At the HSE level, a nearest-neighbor Li_Mg–Li_Mg pair in MgO (charge -1, spin 1/2, about C2v symmetry, nucleus: Mg with 6 O at 2.07 to 2.13 Å, 2.13 Å from the atom with the most spin, mean of 2 alike) (remark: HSE06, which gave the structure, may spread the hole too far; the isotropic part lacks core polarization) shows a ²⁵Mg Fermi contact term a_iso of 2.11 MHz and an axial component b of the ²⁵Mg hyperfine tensor (A∥ = A_iso + 2b) of -0.23 MHz.